Calculated properties

* Pd3Ga2B (Pmm2): PET-OMat-S (machine-learned potential) (remark: without LO-TO splitting) maximum zone-center phonon frequency (no LO-TO splitting) 386 1/cm
* VPt3 (Pm-3m), +3% uniaxial strain along [001], other dimensions held: HISS (remark: without LO-TO splitting) maximum zone-center phonon frequency (no LO-TO splitting) 200 1/cm